Q: What does r2SCAN give for the hafnium zirconium titanium silicide HfZr2TiSi4 [Pmm2, orthorhombic] (at 9 GPa) (remark: doubtful: the cell's symmetry or starting geometry may have kept it from a lower structure)?
A: The longest distance from Hf to its first shell of neighbours is 2.931 Å and the change in volume is -7.864 %.

Q: What does PBE give for the hafnium niobium titanium oxide HfNbTi2O8 [Pmmm, orthorhombic] (+2% biaxial strain in the (100) plane)?
A: The longest distance from Hf to its first shell of neighbours is 2.110 Å and the strain normal to the (100) plane is -1.355 %.

Q: What does PBE give for the hafnium zirconium oxide HfZr3O8 [P1, triclinic] (+3% uniaxial strain along [001])?
A: The longest distance from Hf to its first shell of neighbours is 2.313 Å and the mean transverse strain is -0.713 %.

Task: estimate the r2SCAN result for HfZrGe2O8 [P2, monoclinic] (-1% biaxial strain in the (100) plane).
Answer: longest distance from Hf to its first shell of neighbours 2.077 Å and strain normal to the (100) plane 1.162 %

Task: estimate the r2SCAN result for the hafnium tantalum niobium nitride HfTaNb2N4 [P2/m, monoclinic] (at 2.5 GPa).
Answer: longest distance from Hf to its first shell of neighbours 2.193 Å and change in volume -0.797 %

Q: What does PBEsol give for the hafnium titanium oxide HfTi3O8 [Cm, monoclinic] (-1.2% biaxial strain in the (010) plane)?
A: The longest distance from Hf to its first shell of neighbours is 2.177 Å and the strain normal to the (010) plane is 0.947 %.

Q: What does r2SCAN give for HfZrN [Pm] (-0.75% biaxial strain in the (001) plane)?
A: The longest distance from Hf to its first shell of neighbours is 2.245 Å and the strain normal to the (001) plane is -0.743 %.

Q: What does PBE give for the hafnium titanium silicide HfTi3Si4 [Pmmm, orthorhombic]?
A: The longest distance from Hf to its first shell of neighbours is 2.915 Å.